| Compound | Symmetry | System | Functional | Defect formation enthalpy ΔH_f [eV] |
|---|---|---|---|---|
| orthorhombic Zr₃SiO₈ | Cmmm, No. 65 | neutral point defect Vac_Zr (site 1 of 2), 24-atom cell, μ_i = μ_i(pure element) | PBEsol | 14.99 |